DFT results

Calculations on Zr2Fe2In (P4/mbm) with AM05 yield a magnetization M of 0.53 μB/atom.

With SevenNet-0 (machine-learned potential), we obtain for CaCuCl₆ (R3̄) (remark: without LO-TO splitting) a highest optical phonon frequency at Γ of 308 cm-1.

With DFT (LDA), we obtain for Mg2Hg2S3Se (R3m) a computed energy gap of 0.31 eV.

Calculations on Cs₂AgAuSe₂ (P6̄m2) with WC yield an enthalpy of formation of -0.77 eV atom⁻¹.